1. FeAlO2Cl2 (#25), 2D sheet, thickness 1 layer: rev-vdW-DF2 (remark: not the ground state) formation enthalpy -1.78 eV per atom
2. Si3Ge2Sn (#156): GGA-PBEsol formation enthalpy 0.08 eV per atom
3. α-NaFeO2: GGA-PBE (remark: not the ground state) formation enthalpy -1.35 eV per atom [measured: formation enthalpy = -698 kJ/mol (trigonal, 298 K)]
4. BiSbSTe2 (#6): PET-OMat-S (machine-learned potential) formation enthalpy -0.19 eV per atom
5. Ti2PbBiO6 (R3): rVV10 formation enthalpy -2.34 eV per atom
6. Ti3Co (Pm-3m): PET-OMat-S (machine-learned potential) formation enthalpy -0.02 eV per atom
7. TaNbO5 (Pmc21): GGA-PBE formation enthalpy -2.73 eV per atom
8. LiSi2N3 (#36): r2SCAN+D3(BJ) formation enthalpy -1.44 eV per atom
9. Au4Ag (#71): PBE+D3(BJ) (remark: doubtful: it includes the strain energy of another functional's geometry) formation enthalpy -0.02 eV per atom
10. VW2NbO8 (#47): GGA-PBE (remark: doubtful: it includes the strain energy of another functional's geometry) formation enthalpy -2.14 eV per atom
11. Li3Ag5 (#156): GGA-PBEsol formation enthalpy -0.07 eV per atom
12. InAg2Sb (#25): LDA formation enthalpy 0.11 eV per atom
13. PbB2C2 (#140): optB88-vdW formation enthalpy 0.28 eV per atom
14. SnGe3S5Se3 (#8): SevenNet-l3i5 (machine-learned potential) formation enthalpy -0.20 eV per atom
15. InScAl2O6 (#14): r2SCAN+rVV10 formation enthalpy -2.93 eV per atom
16. 2H-SnS2, 2D sheet, thickness 1 layer: LDA formation enthalpy -0.45 eV per atom